Calculated properties

r2SCAN predicts that Mg2BiLuO6 (space group R3) has a magnetic moment of 0.00 μB/atom.
r2SCAN gives K24Cs5 (space group I-43m) a magnetic moment of 0.00 μB/atom.
r2SCAN predicts that Ti3ZrSi4 (space group Pmmn) has a magnetic moment of 0.00 μB/atom.
r2SCAN+rVV10 predicts that MgTiSnO10As2 (space group P-1) has a magnetic moment of 0.00 μB/atom.
rev-vdW-DF2 gives ZnSb2F8 (space group C2/m) a magnetic moment of 0.00 μB/atom.
r2SCAN predicts that Sc5Si4 (space group Pnma) (remark: the magnetic order is undecided) has a magnetic moment of 0.15 μB/atom.
r2SCAN predicts that ReSiB (space group I4mm) has a magnetic moment of 0.00 μB/atom.
r2SCAN predicts that Zn17RuScLa17Si18 (space group Cm) (remark: the magnetic order is undecided) has a magnetic moment of 0.04 μB/atom.
r2SCAN+rVV10 gives Li3Ba3Sm2ScO9 (space group C2/c) (remark: 4f moments left out) a magnetic moment of 0.00 μB/atom.
r2SCAN gives Mn2SiB2 (space group Cmmm) a magnetic moment of 0.00 μB/atom.
r2SCAN+rVV10 gives In2CsTe4 (space group C2/m) a magnetic moment of 0.00 μB/atom.
r2SCAN predicts that CoFe3Y2 (space group R-3m) has a magnetic moment of 1.14 μB/atom.
r2SCAN gives Nb2N3 (space group P4_2/nmc) a magnetic moment of 0.00 μB/atom.
HSE06+D3 gives W2NbS5Cl (space group P-3m1) a magnetic moment of 0.00 μB/atom.
r2SCAN predicts that Co3Fe4Sc (space group P4/mmm) has a magnetic moment of 0.00 μB/atom.
r2SCAN gives Sr4Sb6O19 (space group Pn-3) a magnetic moment of 0.00 μB/atom.
r2SCAN+rVV10 gives FeNaS2 (space group P-4m2) a magnetic moment of 0.00 μB/atom.
r2SCAN gives NiTi2Te4 (space group P21/m) a magnetic moment of 0.00 μB/atom.
HSE06 predicts that Bi6Ca4O13 (space group Amm2) has a magnetic moment of 0.00 μB/atom.
r2SCAN predicts that PbRb2O3 (space group Pnma) has a magnetic moment of 0.00 μB/atom.
r2SCAN+rVV10 predicts that W8TaGaSe3S15 (space group P3m1) has a magnetic moment of 0.00 μB/atom.
r2SCAN predicts that Rh2Mn2Sb (space group P4/nmm) has a magnetic moment of 1.83 μB/atom.
r2SCAN predicts that ThGeO (space group P4/nmm) has a magnetic moment of 0.00 μB/atom.
r2SCAN+U predicts that V15AlMg8O32 (space group R-3m) has a magnetic moment of 0.00 μB/atom.
r2SCAN predicts that Ir2YO6 (space group P-31m) has a magnetic moment of 0.00 μB/atom.
r2SCAN gives NbNaO3 (space group Pcca) a magnetic moment of 0.00 μB/atom.
r2SCAN predicts that GaCo2Y (space group Pmma) (remark: the magnetic order is undecided) has a magnetic moment of 0.00 μB/atom.
r2SCAN predicts that TaSc3C2 (space group R-3m) has a magnetic moment of 0.00 μB/atom.
r2SCAN predicts that RuMo7Nb2B10 (space group P1) has a magnetic moment of 0.00 μB/atom.
HSE06 predicts that HfLa2O5 (space group Pnma) has a magnetic moment of 0.00 μB/atom.
r2SCAN gives V3O7 (space group Pmma) (remark: the magnetic order is undecided) a magnetic moment of 0.10 μB/atom.
r2SCAN+rVV10 gives ReCuCl4 (space group P6_3mc) a magnetic moment of 0.00 μB/atom.